Calculated properties

PBEsol predicts that monoclinic W3Si5Ge in C2, #5 has a vt (polycrystal) of 3.778 km/s and a Debye temperature from elastic constants of 521.9 K.
WC predicts that Co on the Cu site in anti-ReO3 copper(I) nitride (1 in every 24 substituted) has a total magnetic moment per cell of 2.002 Bohr magnetons and a largest atomic spin magnetic moment of 1.558 Bohr magnetons.
HSE06+D3(BJ) gives Cr substituting for Sb (3-fold site) in Sb2AsS2 in C2/m (1 in 12) a calculated maximum gap around the Fermi energy of 0.556 eV, a calculated energy of the lowest unoccupied state relative to the highest occupied state of 0.556 eV, a total magnetic moment per cell of 3 Bohr magnetons and a largest atomic spin magnetic moment of 3.122 Bohr magnetons.
HSE06 gives a (100)-oriented surface of monoclinic BaPtAuBi2 in P2_1/m, #11 (d_slab = 10.0 Å) (remark: doubtful: it includes the strain energy of another functional's geometry) a γ_surf of 0.55 J/m^2.
SevenNet-l3i5 (machine-learned potential) gives the (010) surface of Hg2Zn3Te5 in Cm (8.8 Å film) a γ_surf of 0.14 J/m^2.
PBEsol predicts that a neutral vacancy on the Sr sublattice in cubic LiSr4B3N6 in Im-3m, #229 (vs. pure elements, 28 atoms/cell) has a defect formation enthalpy ΔHf of 6.61 eV.
PBEsol+DMFT gives a neutral O vacancy (site 2 of 4) in ZnV2O4 in R3m (28-atom cell) a highest long-lived on-site d-electron moment in the paramagnetic (PM) phase of 2.177 Bohr magnetons and a largest instantaneous d-shell moment m_inst of 2.418 Bohr magnetons.
PET-OMAD-S (machine-learned potential) predicts that tetragonal Cs3RbSr4Sb4 in I4mm, #107 has a bulk modulus of 16 GPa.
optB86b-vdW gives In on the Ge site in tetragonal magnesium germanium phosphide in I-42d, #122 (1 in every 10 substituted) a calculated maximum gap around the Fermi energy of 1.502 eV and a calculated energy of the lowest unoccupied state relative to the highest occupied state of 0.000 eV. In experiments on undoped MgGeP2 (sphalerite, F-43m), the band gap is 2.0 eV.
SOGGA predicts that neutral interstitial Ca in rhombohedral SrCaNI in R3m, #160 (vs. pure elements, 28 atoms/cell) (remark: doubtful: it includes the strain energy of another functional's geometry) has a defect formation enthalpy ΔHf of 3.45 eV.
HSE06 gives Ni6InSb in P4/mmm (remark: doubtful: the average over energy may be far from the value at the Fermi level itself, and can even change the other way) a density of states within about 0.4 eV of the Fermi energy of 0.535 states/eV per atom.
rSCAN gives orthorhombic TiMo2TaSi4 in Pmm2, #25 a density of states within about 0.4 eV of the Fermi energy of 0.444 states/eV per atom.
rVV10 predicts that tetragonal dizirconium silicide in I4/mmm, #139 has a density of states within about 0.2 eV of the Fermi energy of 0.587 states/eV per atom.
PBEsol gives a sheet of MoTlOCl4 a calculated energy of the lowest unoccupied state relative to the highest occupied state of 0.336 eV.
r2SCAN predicts that rhombohedral LaGe3 in R-3m, #166 has a density of states within about 0.4 eV of the Fermi energy of 0.455 states/eV per atom.
r²SCAN+D4 predicts that a neutral vacancy on the Br sublattice in rhombohedral BaCaBiBr in R-3m, #166 (vs. pure elements, 32 atoms/cell) has a defect formation enthalpy ΔHf of 4.54 eV.